First-principles data

According to r2SCAN meta-GGA, Ta (Im-3m) (in hydrostatic tension) (remark: past the first instability in r2SCAN) has a smallest tantalum–tantalum separation at maximum stress between atoms that were neighbours at zero strain of 3.38 Å and a d_max(Ta–Ta) at peak stress over the neighbour pairs of the undeformed lattice of 3.90 Å.